| Formula | Symmetry | System | Functional | Remark | Formation enthalpy [eV per atom] |
|---|---|---|---|---|---|
| Ag<sub>16</sub>CoRu | C2/m, #12 | - | r2SCAN | doubtful: it includes the strain energy of another functional's geometry | 0.2 |
| Ta2MoSi2C5 | P3m1 | P3m1 order with 36% unlike pairs | r2SCAN | - | 0.0 |
| F<sub>6</sub>MoPb | I4/m, #87 | - | LDA | - | -2.6 |
| NiAgCu2Al6 | P3m1 | - | LDA | - | -0.3 |
| Co<sub>3</sub>Ni<sub>2</sub> | P-3m1, #164 | - | BEEF-vdW | doubtful: it includes the strain energy of another functional's geometry | 0.0 |
| N<sub>5</sub>Nb<sub>4</sub> | I4/m, #87 | - | RPA@r2SCAN | - | -1.1 |
| Co<sub>2</sub>Fe<sub>9</sub>Pt | P4/mmm, #123 | - | SevenNet-0 (machine-learned potential) | doubtful: it relaxed to a cell whose proportions differ from the given one's by over 8% | -0.1 |
| FSeSm | R-3m, #166 | - | r2SCAN | doubtful: it includes the strain energy of another functional's geometry | -2.8 |
| ScMnSi | Pnma | - | r2SCAN | doubtful: it includes the strain energy of another functional's geometry | -0.6 |
| AsFe<sub>3</sub> | Pm-3n, #223 | - | HSE06 | doubtful: it includes the strain energy of another functional's geometry | -0.1 |
| IrSi<sub>2</sub>V<sub>5</sub> | P-4m2, #115 | - | PBEsol | - | -0.6 |
| Sc2S2Te | Immm | - | PET-OMat-S (machine-learned potential) | - | -1.7 |
| Ac<sub>2</sub>HfN<sub>2</sub>Se<sub>2</sub> | I4/mmm, #139 | - | r2SCAN | - | -2.1 |
| Fe<sub>3</sub>Ni<sub>2</sub>Pd<sub>2</sub> | R3m, #160 | - | SevenNet-0 (machine-learned potential) | - | 0.1 |
| Ge<sub>3</sub>Ti | Cmcm, #63 | - | rVV10 | - | -0.1 |
| S<sub>2</sub>Se<sub>4</sub>SnV<sub>2</sub> | C2/m, #12 | - | r2SCAN | doubtful: it includes the strain energy of another functional's geometry | -0.6 |
| Al<sub>5</sub>Co<sub>2</sub>Ni<sub>2</sub>Pt | C2/m, #12 | - | r2SCAN | doubtful: it includes the strain energy of another functional's geometry | -0.7 |
| ordered ZnS<sub>0.5</sub>Se<sub>0.5</sub> | Cm, #8 | Cm-ordered, unlike-pair fraction 61% | PET-OMat-S (machine-learned potential) | - | -0.8 |
| Ag<sub>8</sub>Pb | I4/mmm, #139 | - | OFR2 | doubtful: it includes the strain energy of another functional's geometry | 0.0 |
| Be<sub>2</sub>Hg<sub>3</sub>Se<sub>2</sub>Te<sub>3</sub> | R3m, #160 | - | PBEsol | - | -0.2 |
| Ag<sub>4</sub>S<sub>6</sub>SeTe | P1, #1 | - | r2SCAN | - | -0.1 |
| Nb3WSe6 | R3 | - | r2SCAN | - | -0.6 |
| As<sub>2</sub>BaLaPd<sub>2</sub> | P-3m1, #164 | - | PBEsol | - | -1.1 |
| Pu2Pd2In | P4/mbm | - | r2SCAN | not the ground state | -0.7 |